Computed values

| formula | system | theory | remark | molybdenum Bader net charge at a total defect charge of +2 [e] | molybdenum Bader net charge at a total defect charge of +1 [e] | molybdenum Bader net charge at a total defect charge of 0 [e] | molybdenum Bader net charge at a total defect charge of -1 [e] |
|---|---|---|---|---|---|---|---|
| 1T-HfS₂ | Mo_Hf | r²SCAN+rVV10 | this charge state isn't settled | 1.75 | 1.67 | 1.60 | 1.43 |